Computed values

Formula	Space group	Case	Theory	Remark	Shortest B-N bond (at the N core) [Å]	Longest B-N bond (at the N core) [Å]
BN	F4̄3m, cubic	Shockley partial of 30° character, Burgers vector 1/6⟨112⟩, line along ⟨110⟩, glide plane (111), core structure: shuffle set, without the glide set's core column, dipole array with cores 12 Å apart	r2SCAN	not checked against measurements	1.48	1.65